DFT results

Q: What does ωB97X-D3(BJ) give for the reactant complex of the gas-phase ligand exchange TaCp(CO)4 + AlH3 → TaH(CO)4 + AlH2Cp (singlet)?
A: The length of the Ta–C bond that is cleaved in the reaction is 2.38 Å, the Ta-C MBO (bond broken on reaction) is 1.98, the length of the Al–H bond that is cleaved in the reaction is 1.60 Å, the Al-H MBO (bond broken on reaction) is 0.94, the r(Ta–H) for the bond made in the reaction is 4.32 Å and the Ta-H MBO (bond formed on reaction) is 0.00.